DFT results

DFT-r2SCAN run on SnCs₂TeSe₂ in C2/m, No. 12 finished: formation enthalpy = -1.04 eV/atom
DFT-r2SCAN run on Au₂Ti₄C₂N in P3̄m1, No. 164 finished: volume = 12.5 Å³/atom
DFT-r2SCAN run on YNb2Pd9 in I4/mmm finished: volume = 16.0 Å³/atom
DFT-r2SCAN run on ReSc₂Si₂ in Immm, No. 71 finished: net magnetization = 0.00 μ_B/atom
DFT-HSE06 run on V₂O₅ in Fdd2, No. 43 finished: calculated energy gap = 4.04 eV [experiment: V2O5 (Pmmn): band gap = 2.34 eV]
DFT-r2SCAN run on La3Cu4Si4 in Immm finished: density ρ = 6.10 g cm⁻³, energy above the convex hull of competing phases = 50 meV per atom, atomization energy per atom = 4.79 eV/atom, DOS at the Fermi level = 0.39 per eV per atom
DFT-r2SCAN run on Ta₅Sr₂O₉ in P4/mmm, No. 123 finished: density ρ = 9.87 g cm⁻³, energy above the convex hull of competing phases = 48 meV per atom, atomization energy per atom = 7.09 eV/atom, DOS at the Fermi level = 0.13 per eV per atom
DFT-HSE06 run on La2GeO4S in Pbcm finished: calculated energy gap = 3.59 eV
DFT-r2SCAN run on Na₃Ge₃TaSi₂O₁₄ in P321, No. 150 finished: density ρ = 4.33 g cm⁻³, energy above the convex hull of competing phases = 43 meV per atom, atomization energy per atom = 5.51 eV/atom
DFT-r2SCAN run on Sc2HfN3 in Immm finished: net magnetization = 0.00 μ_B/atom
DFT-r2SCAN run on NiBaP in P6₃/mmc, No. 194 finished: formation enthalpy = -0.86 eV/atom
r²SCAN+rVV10 run on ZnNa₂H₂Te in Pmmn, No. 59 finished: net magnetization = 0.00 μ_B/atom
DFT-r2SCAN run on Ga2BAs3 in Cc, (101) surface finished: specific surface energy = 0.79 J/m2
DFT-r2SCAN run on Sr₂Si₅N₈ in Pnma, No. 62 finished: compression modulus = 165 GPa
DFT-r2SCAN run on BeCs₂SiTe₄ in C2, No. 5 finished: ion-clamped dielectric constant (r²SCAN) = 4.54
G0W0 from r²SCAN (with r²SCAN's spin-orbit coupling added) run on WBe₃N₄ in I4̄2m, No. 121 finished: calculated min. direct gap (G0W0, incl. SOC) = 4.72 eV, calculated E_g,dir − E_g (G0W0+SOC) = 0.15 eV